amorphous In-Ga oxide (In:Ga = 1:2), In atom (bonded to 6 O; to 5 O without the defect; 2.66 Å from the defect) at interstitial H (charge +1; as a hydroxyl; nearest metals Ga at 2.5 Å, Ga at 2.6 Å, In at 2.7 Å, Ga at 2.7 Å and In at 2.9 Å); DFT (r2SCAN) (remark: not checked against measurements; a learned potential made the glass; includes a lasting rearrangement of the glass; without the cell's charged background, about 0.2 eV higher per unit of positive charge; with the core hole its sign may differ); In 1s binding energy shift in the initial-state approximation, relative to the In mean in the pristine film 0.30 eV; initial-state In 1s core-level binding energy shift relative to the same atom in the defect-free structure -0.03 eV
low-density amorphous InGaZnO$_4$ (4.75 g/cm³), In atom (bonded to 3 O and 1 H; to 4 O without the defect; 1.96 Å from the defect) at an O vacancy holding one H (charge -1; as H on metal; the missing O was bonded to 2 In and 1 Ga; nearest metals Ga at 1.9 Å, In at 2.0 Å, In at 3.1 Å, Zn at 3.1 Å and In at 3.8 Å); DFT (r2SCAN) (remark: not checked against measurements; a learned potential made the glass; it may ionize in a larger cell; metals trap two of the electrons, and in HSE06 such forms are almost never as stable as charge +1; without the cell's charged background, about 0.2 eV higher per unit of positive charge; with the core hole its sign may differ); In 1s binding energy shift in the initial-state approximation, relative to the In mean in the pristine film 0.49 eV; initial-state In 1s core-level binding energy shift relative to the same atom in the defect-free structure 0.57 eV
amorphous In2O3, In atom (with a share of the trapped electrons; neighbours O at 2.11, 2.11, 2.17 and 2.22 Å; nearest metal In at 3.11 Å; 1.99 Å from the defect) at an O vacancy (charge 0; the missing O was bonded to 4 In; nearest metals In at 2.0 Å, In at 2.0 Å, In at 2.4 Å, In at 2.7 Å and In at 4.0 Å); DFT (r2SCAN) (remark: not checked against measurements; a learned potential made the glass; it may ionize in a larger cell; with the core hole its sign may differ); In 1s binding energy shift in the initial-state approximation, relative to the In mean in the pristine film 0.38 eV; initial-state In 1s core-level binding energy shift relative to the same atom in the defect-free structure 0.24 eV
a-InGaO (In:Ga = 1:1), In atom (bonded to 6 O; 3.89 Å from the defect) at an O vacancy (charge 0; the missing O was bonded to 1 In and 3 Ga; nearest metals In at 1.5 Å, Ga at 1.6 Å, Ga at 2.7 Å, Ga at 2.7 Å and Ga at 3.1 Å); DFT (r2SCAN) (remark: not checked against measurements; a learned potential made the glass; includes a lasting rearrangement of the glass; with the core hole its sign may differ); In 1s binding energy shift in the initial-state approximation, relative to the In mean in the pristine film 0.35 eV; initial-state In 1s core-level binding energy shift relative to the same atom in the defect-free structure 0.04 eV